r2SCAN meta-GGA predicts that tetragonal Ca2RhPt3As4 [P-4m2, no. 115] has an ε1 at 633 nm of -6.6 and an imaginary part of the dielectric constant at a wavelength of 633 nm of 12.

r2SCAN meta-GGA gives orthorhombic CaAg4Si2 [Cmmm, no. 65] an ε1 at 633 nm of -5.5 and an imaginary part of the dielectric constant at a wavelength of 633 nm of 11.

r2SCAN meta-GGA predicts that tetragonal Y4CO2N [I4/mmm, no. 139] has an ε1 at 633 nm of 3.4 and an imaginary part of the dielectric constant at a wavelength of 633 nm of 5.3.

r2SCAN meta-GGA gives rhombohedral Y2Pd2Cu15 [R-3m, no. 166] an ε1 at 633 nm of -6.2 and an imaginary part of the dielectric constant at a wavelength of 633 nm of 15.

r2SCAN meta-GGA predicts that LaRhGa2Al4 [P4/mmm] has an ε1 at 633 nm of -1.3 and an imaginary part of the dielectric constant at a wavelength of 633 nm of 19.

r2SCAN meta-GGA gives tetragonal ZrTi2Nb [P4/mmm, no. 123] an ε1 at 633 nm of -2.3 and an imaginary part of the dielectric constant at a wavelength of 633 nm of 17.

r2SCAN meta-GGA gives tetragonal RhPt3 [P4/mmm, no. 123] an ε1 at 633 nm of -24 and an imaginary part of the dielectric constant at a wavelength of 633 nm of 25.

r2SCAN meta-GGA predicts that tetragonal Cu2Ge [I4/mmm, no. 139] has an ε1 at 633 nm of -10 and an imaginary part of the dielectric constant at a wavelength of 633 nm of 15.

r2SCAN meta-GGA gives tetragonal Y2CuAg [P4/mmm, no. 123] an ε1 at 633 nm of -3.1 and an imaginary part of the dielectric constant at a wavelength of 633 nm of 5.9.

r2SCAN meta-GGA gives hexagonal Ni6BP2 [P-62m, no. 189] an ε1 at 633 nm of 5.5 and an imaginary part of the dielectric constant at a wavelength of 633 nm of 23.

r2SCAN meta-GGA gives orthorhombic Zr6MoRu5 [Cmmm, no. 65] an ε1 at 633 nm of 8.1 and an imaginary part of the dielectric constant at a wavelength of 633 nm of 27.

r2SCAN meta-GGA gives hexagonal Ti4AlC2Se [P-6m2, no. 187] an ε1 at 633 nm of 4.0 and an imaginary part of the dielectric constant at a wavelength of 633 nm of 17.

r2SCAN meta-GGA gives rhombohedral Sc4Ir2PdGa [R-3m, no. 166] an ε1 at 633 nm of -1.7 and an imaginary part of the dielectric constant at a wavelength of 633 nm of 7.9.

r2SCAN meta-GGA predicts that rhombohedral Ti2InC [R3m, no. 160] has an ε1 at 633 nm of 5.9 and an imaginary part of the dielectric constant at a wavelength of 633 nm of 18.

r2SCAN meta-GGA predicts that orthorhombic ScHfZn3 [Cmcm, no. 63] has an ε1 at 633 nm of -4.4 and an imaginary part of the dielectric constant at a wavelength of 633 nm of 12.

r2SCAN meta-GGA predicts that hexagonal CaYS2 [P6_3/mmc, no. 194] has an ε1 at 633 nm of -0.55 and an imaginary part of the dielectric constant at a wavelength of 633 nm of 2.2.